Calculated properties

compound, case, theory, remark, result
"free-standing HfO2 slab (parent phase: tetragonal P42/nmc, orientation: (112), cation layers: 8)", "indexed on a 3.6 × 3.6 × 5.2 Å cell, with 3 H2O taken up on each face per 36 Å² cell", r²SCAN+rVV10, not checked against measurements; it may have no barrier to the lower form; some molecules are loosely bound and turn easily; sensitive to the arrangement of H; only metastable; the k-mesh can miss a band edge, depth of the bulk conduction band minimum below the mean vacuum level of the two faces 1.11 eV
free-standing (-101) slab of monoclinic (P21/c) Hf0.5Zr0.5O2 with 8 cation layers, "Hf and Zr in alternate planes, with 3 × (O replaced by NH) on each face per 35 Å² cell", HSE06 on r²SCAN+rVV10 geometries, not checked against measurements; sensitive to the arrangement of H; the k-mesh can miss a band edge, depth of the bulk conduction band minimum below the mean vacuum level of the two faces 0.75 eV
"freestanding (011)-oriented ZrO2 thin film 4 cation layers thick, cut from the ferroelectric orthorhombic Pca2_1 phase", "polar axis c, with 1 × (F⁻ added on the positive face and O replaced by F on the negative face) per 38 Å² cell", one-shot HSE06 on r²SCAN+rVV10 orbitals and geometries, not checked against measurements; the k-mesh can miss a band edge, electron affinity from the bulk CBM at the positive polar surface 3.57 eV; E_vac − E_CBM(bulk) at the negative polar face 1.77 eV
a free-standing (100) film of 6 cation layers cut from brookite (Pbca) TiO2, "indexed on a 9.2 × 5.4 × 5.1 Å cell, with 1 × (3 O replaced by 2 N) on each face per 28 Å² cell", one-shot HSE06 on r²SCAN+rVV10 orbitals and geometries, not checked against measurements; one-shot gaps come out too wide in this compound; the k-mesh can miss a band edge, electron affinity averaged over both surfaces 3.30 eV; theoretical E_gap (counting any surface states) 3.68 eV
unsupported (100) nanosheet of 6 cation layers taken from cubic rock-salt ZnO (Fm-3m), bare, HSE06 on r²SCAN+rVV10 geometries, not checked against measurements; the k-mesh can miss a band edge, depth of the bulk conduction band minimum below the mean vacuum level of the two faces 3.21 eV